Computed values

- BiCdRbBr$_{3}$Cl$_{3}$ in P1: r²SCAN bulk modulus B$_{0}$ 13 GPa
- TiHfSb in P4/nmm: PET-MAD-S 1.6 (machine-learned potential) bulk modulus B$_{0}$ 112 GPa